Fe7Ni2 (P-3m1) was studied in SevenNet-l3i5 (machine-learned potential), where its bulk modulus B equals 93 GPa.